DFT results

Task: estimate the r²SCAN result for monoclinic YRu₂CP (C2/c, #15).
Answer: a 3.779 angstrom, unit-cell parameter b 10.97 angstrom and unit-cell parameter c 7.025 angstrom

Q: What does r²SCAN give for a manganese atom occupying a magnesium lattice site (4-fold site) in β′-Mg₉Si₅ (site fraction 1/18)?
A: The a is 7.109 angstrom, the unit-cell parameter c is 12.23 angstrom, the ⟨d⟩ from the doped site to its 4 NNs is 2.636 angstrom and the relative change in volume per atom is -1.260 %.

Q: What does r²SCAN give for Zn substituting for Pd in Ca3Pd4Al4 (I-42m) (1 in 12)?
A: The a is 7.727 angstrom, the unit-cell parameter c is 7.721 angstrom, the ⟨d⟩ from the doped site to its 4 NNs is 2.555 angstrom and the relative change in volume per atom is 0.358 %.

Q: What does r²SCAN give for Zr5Cu2Ga (I4/mmm)?
A: The a is 4.291 angstrom, the unit-cell parameter c is 16.35 angstrom, the calculated density is 7.202 g/cm³, the average nearest-neighbor distance is 2.879 angstrom and the mean separation ⟨d⟩ between gallium and its 12 closest neighbors is 3.063 angstrom.